Calculated properties

Within DFT (PBEsol), V6IrGe in Pm-3 (remark: doubtful) is found to have an e-ph coupling constant of 1.057 and a mean free path of electrons at 300 K of 1.479 nm.
TiInNaF6 in No. 149 was studied in PET-MAD-S 1.6 (machine-learned potential) (remark: without LO-TO splitting), where its highest-frequency Γ mode without LO–TO splitting equals 568 cm^-1.
Within optB88-vdW, Al3Ni2W in No. 123 is found to have a formation energy of -0.42 eV/atom.
MnGaP2O8 in C2 was studied in DFT (PBEsol) (remark: doubtful), where its hole effective mass (harmonic mean over directions) equals 4.087 mₑ.
ZnSiN2 in No. 166 (external pressure of 4 GPa) was studied in PET-OMat-S+D3(BJ) (machine-learned potential), where its orientation-averaged phonon thermal conductivity at 300 K equals 15.00 W/(m·K), its κ_lat ⊥ c at 300 K equals 18.07 W/(m·K), its lattice thermal conductivity κ_L along c at 300 K equals 8.883 W/(m·K) and its κ_l,avg (300 K, no isotope scattering) equals 15.51 W/(m·K).
ordered Ba0.5Sr1.5MgSbAs in No. 8 was studied in DFT (PBEsol), where its hole effective mass (harmonic mean over directions) equals 0.367 mₑ, its isotropic shear modulus μ (Hill approximation) equals 22.40 GPa, its VRH Young's modulus equals 56.18 GPa, its largest normal-mode wavenumber at the simulation cell's Brillouin-zone center equals 254.0 cm^-1, its ΔH_mix relative to BaSr3Mg2Sb4 (Cm) and BaSr3Mg2As4 (Cm) equals -5.466 meV atom⁻¹ and its polycrystalline Poisson's ratio ν (Hill average) equals 0.254.
LaFBrI in No. 160 was studied in SevenNet-l3i5+D3(BJ) (machine-learned potential), where its lowest zone-center optical phonon frequency (negative if imaginary) equals 67.16 cm^-1.
Al2La6O in No. 225 was studied in r2SCAN meta-GGA, where its mean atomic volume equals 28.8 Å3/atom.